Calculated properties

- orthorhombic Sc6Ag5Sn(001) surface [#71], 14.4 Å slab: r2SCAN meta-GGA density of states N(E) averaged over approximately EF ± 0.2 eV 0.845 states/eV per atom